Computed values

Nb3VC2P2 (space group P3m1) by r²SCAN => formation enthalpy -0.84 eV atom⁻¹
Y2ZnIn (space group Fm-3m) by r²SCAN => real part ε1 of the complex permittivity for 633 nm light 1.3, ε2 at 633 nm 23
C19H16N2OS (space group P1) by r²SCAN+rVV10 => average Bader volume of C 10.1 Å³, average Bader volume of H 6.1 Å³, average Bader volume of O 16.3 Å³, average Bader volume of N 14.8 Å³, average Bader volume of S 30.5 Å³
Sc6Pd5Cu (space group Immm) by r²SCAN => bulk elastic modulus 117 GPa
Li3Al2 (space group R-3m) by r²SCAN => Al–Al nearest-neighbor distance 2.70 Å, dNN(Li–Al) 2.74 Å, Li–Li nearest-neighbor distance 2.74 Å
Hf2NbGa (space group P4/mmm) by r²SCAN => bulk elastic modulus 125 GPa
Au3InBiSb (space group P21/m) by r²SCAN => DOS at EF with SOC 0.36 per eV per atom
SrLaIn4 (space group Imm2) by r²SCAN => elastic constant C11 86.7 GPa, elastic constant C12 25.2 GPa, elastic constant C13 44.9 GPa, elastic constant C22 80.2 GPa, elastic constant C23 32.3 GPa, elastic constant C33 62.1 GPa
CoNi6Zn (space group P4/mmm) by r²SCAN => slope of ln(magnetic moment) vs. ln(volume) 0.89, bulk modulus 203 GPa
K8Bi2Te (space group Immm) by r²SCAN+rVV10 => atomic volume 40.6 Å3/atom
Ti4NbCo5 (space group P4/mmm) by r²SCAN => number of electrons in occupied 3d states per Ti atom 2.9, titanium 3d band centre (filled states only, Fermi level at zero) -2.33 eV, number of electrons in occupied 4d states per Nb atom 4.4, niobium 4d band centre (filled states only, Fermi level at zero) -2.49 eV, number of electrons in occupied 3d states per Co atom 7.7, cobalt 3d band centre (filled states only, Fermi level at zero) -2.65 eV
Al2Si2O5(OH)4 (space group Cc) by r²SCAN+rVV10 => elastic constant C46 2.1 GPa